First-principles data

- La6In2Sb, (10-10) film, about 8 Å thick (on the ordered crystal's own axes), with Al for the outermost In: GGA-PBEsol ⟨dNN⟩ 3.152 Å, separation of the outermost nuclei along the surface normal 5.423 Å, nearest-neighbour distance from a substitution site to the rest of the slab 3.029 Å
- ZrSeTe (C2/m): r2SCAN+D3(BJ) a-axis length 14.48 Å, length of lattice vector b 3.891 Å, unit-cell parameter c 6.729 Å, crystallographic density Dx 5.791 g/cm^3, ⟨dNN⟩ 2.754 Å, β (conventional cell) 115.7 deg
- BaAgSi (#71), Si_Ag× defect, 24-atom supercell, referenced to the pure elements: GGA-PBEsol formation energy -0.5 eV
- HfTiCu₃ (#129), (100) surface, 6.3 Å slab: HSE (remark: doubtful: it includes the strain energy of another functional's geometry) surface energy 2.1 J m⁻²
- ScAgTiSeS3 (C2/m): HSE (remark: doubtful: it includes the strain energy of another functional's geometry) formation energy per atom -1.4 eV atom⁻¹
- Cu₂HgSiSeTe₃ (#8): PET-OMat-S (machine-learned potential) formation energy per atom -0.2 eV atom⁻¹
- Y₄SiGeTe₂ (#10), Bi_Te defect (site 1 of 2), on 1 of 8 sublattice sites: r2SCAN+rVV10+SOC density of states within about 0.4 eV of the Fermi energy 0.265 states/eV per atom
- PtAu2Zn (P4/mmm), In substituting for Au, 1 in 16: PET-OMat-S (machine-learned potential) energy of substitution -0.2 eV